r²SCAN predicts that interstitial Pd diffusion in GaN (path: the lowest for long-range travel within one plane, charge +2) (remark: a change of spin could lower the barrier; a rival form or path lies close; not checked against measurements) has a migration volume ΔVm = ∂Em/∂P of 3.3 Å^3.
rev-vdW-DF2 gives solid ruthenium formation via RuO4(g) + 8/3 NH3(g) → Ru(s) + 4/3 N2(g) + 4 H2O(g) (remark: this method missed its lab check, putting depositions too far uphill) an electronic reaction energy ΔEr of -4.16 eV, a free energy of reaction, ΔGr, at 200 °C and a partial pressure of 1 bar for each gas of -5.47 eV, a free energy of reaction, ΔGr, at 300 °C and a partial pressure of 1 bar for each gas of -5.72 eV and a free energy of reaction, ΔGr, at 400 °C and a partial pressure of 1 bar for each gas of -5.97 eV.
rev-vdW-DF2 on r2SCAN+rVV10 geometries gives one Fe atom on free-standing graphene with a single C vacancy (remark: the same calculation in r2SCAN+rVV10 missed its lab check) a −ΔE_ads at the most stable site, relative to the free atom of 7.16 eV and an energy relative to an adatom on the pristine sheet at its deepest site of -6.62 eV.
r²SCAN gives the CTa(110) surface in Fm-3m (15.8 Å slab model cleaved across an interlayer gap of 1.58 Å, relaxed with (1×1) periodicity, each face ending in Ta and C, Ta atom 0.19 Å deeper than the atom nearest the vacuum) (remark: may depend on the slab's thickness; r2SCAN probably overstates the clean faces' magnetism) an outward relaxation relative to the bulk-terminated position of -0.18 Å, a lateral atomic relaxation from the bulk-truncated position of 0.00 Å, a Bader effective charge Q of 1.60 e and a d_min(Ta-C) of 2.09 Å.
r2SCAN-D4//PBE0-D3(BJ) predicts that gaseous TaCl (remark: spin-orbit coupling is treated only roughly; a ground state's spin is unsure) has an energy of the quintet relative to the triplet of -3.4 kJ/mol and a relative energy of the broken-symmetry singlet (triplet = 0) of 18.7 kJ/mol.
vdW-DF2 gives pyrrole adsorbed on bare θ-TaN(0001), ending in Ta (adsorbed without dissociation, 1.12/nm²) (remark: the same calculation in r2SCAN+rVV10 missed its lab check; the surface is metastable, as it has a lower form) an electronic adsorption energy ΔE_ads, exothermic negative of -1.69 eV.
r²SCAN predicts that an O atom (bonded to 2 In and 2 Zn; 3.95 Å from the defect) at interstitial H (charge -1; as a hydroxyl; nearest metals Zn at 2.4 Å, Zn at 2.5 Å, Zn at 2.6 Å, In at 3.3 Å and Ga at 3.4 Å) in low-density amorphous structure of InGaZnO4 at 5.53 grams per cubic centimetre (remark: such values missed their lab check; a learned potential made the glass; it may ionize in a larger cell; metals trap two of the electrons, and in HSE06 such forms are almost never as stable as charge +1; includes a lasting rearrangement of the glass) has a ¹⁷O quadrupole coupling C_Q (eQV_zz/h) of 1.84 MHz and an electric field gradient asymmetry parameter of 0.48.
ωB97M-V/SMD//B3LYP-D4 gives the aqueous cleavage of the Si-Ge bond of Si(OSiH3)3-GeH3 (a cluster model of SiGe under its native oxide) by F⁻ (3 further explicit waters, etchant at 1 mol/L, associative path) (remark: this method missed its lab check; rough, as its top isn't a saddle; ωB97M-V's barriers for Ge and SiGe are far above those from measured etch rates) a Gibbs free energy of activation ΔG‡ at 25 °C for the greatest climb from the reactants or any previously reached minimum of 42.7 kJ/mol and a log₁₀(k_TST/s⁻¹) per bond (25 °C, [etchant] = 1 M) of 5.3.